First-principles data

[HSE] 4H-silicon carbide [P63mc, #186], silicon-site vacancy next to an oxygen substitutional on carbon, 4H polytype, charge +1, spin 3/2, on the hexagonal site of C and the quasi-cubic site of Si, about Cs symmetry, nucleus: Si with 4 C at 1.83 to 1.89 Å, 1.83 Å from the atom with the most spin, mean of 2 alike (remark: a state with opposed spins is lower; not HSE06's ground state): site spin magnetisation (Voronoi-cell integration) = 0.010 electrons, s-orbital spin population in the atom's PAW sphere = -0.004 electrons, l = 1 component of the spin population in the atom's PAW sphere = -0.009 electrons, d contribution to the site's PAW-sphere spin magnetisation = 0.012 electrons
[DD-PBE0 on HSE06 geometries] monoclinic hafnia, silicon substitutional on hafnium next to a nitrogen substitutional on oxygen, charge 0, spin 1/2, on the O site with 4 Hf at a mean 2.20 Å, about C1 symmetry, nucleus: Si with 3 O at 1.65 to 1.71 Å and 1 N at 1.77 Å, part of the defect, 1.77 Å from the atom with the most spin (remark: this charge is never the stable one): site spin magnetisation (Voronoi-cell integration) = -0.004 electrons
[r²SCAN on HSE06 geometries] alpha-Al2O3 [R-3c], P on O's site, charge 0, spin 1/2, about C2 symmetry, nucleus: P with 4 Al at 2.12 to 2.24 Å, part of the defect and with the most spin: site spin magnetisation (Voronoi-cell integration) = 0.634 electrons
[r²SCAN on HSE06 geometries] IGZO [P2/m, #10], fluorine interstitial defect next to an aluminum substitutional on gallium, Ga and Zn ordered in rows, charge 0, spin 1/2, about C1 symmetry, nucleus: In with 6 O at 2.14 to 2.25 Å, 4.94 Å from the atom with the most spin: site spin magnetisation (Voronoi-cell integration) = 0.000 electrons
[r²SCAN on HSE06 geometries] HZO [Pc, #7], oxygen-site vacancy next to a carbon substitutional on oxygen, polar orthorhombic phase, Hf and Zr in alternate (001) planes, charge +1, spin 1/2, on the O site with 2 Hf and 2 Zr at a mean 2.19 Å and the O site with 2 Hf and 2 Zr at a mean 2.19 Å, about C1 symmetry, nucleus: Hf with 5 O at 2.04 to 2.20 Å and 1 C at 2.19 Å, 2.19 Å from the atom with the most spin (remark: this charge is never the stable one): site spin magnetisation (Voronoi-cell integration) = 0.004 electrons
[HSE] diamond cubic Si [Fd-3m], Sb on Si's site next to interstitial C, charge +2, spin 1/2, about Cs symmetry, nucleus: Si with 1 C at 1.85 Å and 3 Si at 2.34 to 2.43 Å, 1.85 Å from the atom with the most spin: site spin magnetisation (Voronoi-cell integration) = 0.016 electrons, s-orbital spin population in the atom's PAW sphere = -0.004 electrons, l = 1 component of the spin population in the atom's PAW sphere = -0.006 electrons, d contribution to the site's PAW-sphere spin magnetisation = 0.011 electrons
[r²SCAN on HSE06 geometries] beta-silicon nitride, carbon substitutional on silicon next to a carbon substitutional on nitrogen, charge 0, spin 1/2, on the N site with 3 Si at a mean 1.73 Å, about Cs symmetry, nucleus: C with 1 C at 1.55 Å and 2 Si at 1.86 Å, part of the defect and with the most spin: site spin magnetisation (Voronoi-cell integration) = 0.746 electrons
[r²SCAN on HSE06 geometries] zinc blende gallium(III) arsenide, gallium-site vacancy next to an arsenic-site vacancy, charge -1, spin 1/2, about Cs symmetry, nucleus: Ga with 3 As at 2.40 to 2.41 Å, 4.24 Å from the atom with the most spin, mean of 2 alike (remark: this charge is never the stable one): site spin magnetisation (Voronoi-cell integration) = 0.088 electrons